Calculated properties

Task: estimate the r2SCAN+D3(BJ) result for a sheet of ZrTiP2Cl2 in Pm (2 layers) (remark: doubtful).
Answer: ionization potential (IP) 6.7 eV

Q: What does PBE give for a (110)-oriented SiGe surface in C2/c (9.9-Å-thick slab passivated with hydrogen)?
A: The ionization potential (IP) is 4.8 eV.

Q: What does vdW-DF-cx give for a 2D sheet of Ga3SeS2 in C2/m (thickness 1 layer)?
A: The ionization potential (IP) is 6.0 eV.

Task: estimate the PBEsol result for the (001) surface of HfZrO4 in P21/m (14.3 Å film) (remark: doubtful: the cells may differ in a second way, such as a distortion that only some of them made, so their differences needn't come from the stated change).
Answer: ionization potential (IP) 5.8 eV

Q: What does r2SCAN give for a (0001)-oriented A-type Y2O3 surface (slab thickness = 17.7 Å)?
A: The ionization potential (IP) is 6.6 eV.

Task: estimate the LAK result for the (110) surface of KH in Fm-3m (4.0 Å film).
Answer: ionization potential (IP) 3.8 eV

Q: What does rSCAN give for a (11-20)-oriented GeSiCSn surface in R3m (slab thickness = 7.5 Å)?
A: The ionization potential (IP) is 4.7 eV.

Task: estimate the r2SCAN+D3(BJ)-ATM result for a 2D sheet of WSSe in Pm (4-layer) (remark: doubtful).
Answer: ionization potential (IP) 4.5 eV